Calculated properties

## La2PdTe (Cmcm)
r2SCAN+rVV10 results
ρλ along the worst axis: 56.9 ×10⁻¹⁶ Ω m²

## CaCoY2 (C2/m)
r²SCAN results
ρλ along the worst axis: 57.0 ×10⁻¹⁶ Ω m²

## Al2MnRh (P4/mmm)
r²SCAN results
ρλ along the worst axis: 24.9 ×10⁻¹⁶ Ω m²

## NbNi5Sn5Zr4 (R3m)
r²SCAN results
ρλ along the worst axis: 137 ×10⁻¹⁶ Ω m²

## Ti4RuS8 (C2/m)
r²SCAN results
ρλ along the worst axis: 63.9 ×10⁻¹⁶ Ω m²

## BiZrO4 (Cmmm)
r²SCAN results
ρλ along the worst axis: 148 ×10⁻¹⁶ Ω m²

## Sr2AuSb2 (C2/m)
r2SCAN+rVV10 results
ρλ along the worst axis: 589 ×10⁻¹⁶ Ω m²

## ErGeLi (P-62m)
r²SCAN results
ρλ along the worst axis: 397 ×10⁻¹⁶ Ω m²

## CoGa3Nb2 (P63/mmc)
r²SCAN results
ρλ along the worst axis: 57.4 ×10⁻¹⁶ Ω m²

## BS2Zr3 (C2/m)
r²SCAN results
ρλ along the worst axis: 56.1 ×10⁻¹⁶ Ω m²

## Fe5ScTi4 (P4/mmm)
r²SCAN results
ρλ along the worst axis: 26.8 ×10⁻¹⁶ Ω m²

## CuIr2Sn4 (R-3m)
r²SCAN results
ρλ along the worst axis: 28.4 ×10⁻¹⁶ Ω m²